Computed values

rock-salt LiF by r2SCAN's harmonic phonons → zero-point shift of the gap at a fixed lattice, with r2SCAN's phonons -1249 meV, shift of the gap at 300 K at a fixed lattice, with r2SCAN's phonons -1443 meV